BaPbMnO₄ (#107)
functional: HLE16
largest local magnetic moment (spin contribution): 3.382 μB